| Crystal | Symmetry | Theory | Remark | Enthalpy of formation [eV per atom] |
|---|---|---|---|---|
| TiSi2GeO8 | P-1 | PBEsol | - | -2.60 |
| KLaZr2O6 | P4/mmm | PBE | doubtful: it includes the strain energy of another functional's geometry | -3.18 |